Calculated properties

When MnFe₃Rh₄ in R-3m, rhombohedral is calculated with r2SCAN, the formation enthalpy is -0.31 eV/atom. We ran r2SCAN+rVV10 on GeNb₃Te₃ in P6₃/m, hexagonal and found that its formation enthalpy is -0.51 eV/atom.